## Sb₂Te₃ (P3̄m1), +3% uniaxial strain along [1-100], other dimensions held
rev-vdW-DF2 results
energy relative to the unstrained structure: 5.454 meV per atom
uniaxial stress (tension positive): 1.734 GPa

## TiTa₄Mn₅ (P4/mmm)
r2SCAN meta-GGA results
lattice parameter along the a axis: 3.032 Å
c-axis lattice parameter: 15.13 Å
D_calc: 12.50 g/cc
avg. NN distance rNN: 2.610 Å

## Mg₂Cu₃SbO₆ (R3̄c), -2.4% biaxial strain in the (10-10) plane
TASK results
theoretical minimum direct band gap: 2.137 eV

## Mg₄Sn₃GeSb₈ (P1)
r2SCAN meta-GGA results
theoretical VBM–CBM gap: 0.71 eV